DFT results

formula, symmetry, system, functional, elastic strain energy [meV per atom], tangential stress [GPa]
iron platinum, Imm2, +3.6% shear strain between [100] and [010], MEAM (force field), 5.063, 3.370